AuC$_6$F$_5$ (space group Cmcm)
functional: rev-vdW-DF2
effective mass of electrons: 0.94 m₀

copper nickel oxide (CuNiO$_2$) (space group C2/m), ferromagnetic alignment
functional: PBEsol
N(E) within ~0.4 eV of E$_F$: 0.397 states/eV per atom
spin polarization near E$_F$: 50.64 %
maximum spin magnetic moment on a single atom: 1.078 μB

intermetallic YPt$_2$Pb (space group P6$_3$/mmc)
functional: r2SCAN+rVV10
calculated E$_{gap}$: 0.00 eV

cadmium titanium nitride (CdTiN$_2$) (space group I$\bar{4}$2d)
functional: HSE06
calculated smallest direct gap: 3.694 eV
hole effective mass (harmonic mean over directions): 0.908 m₀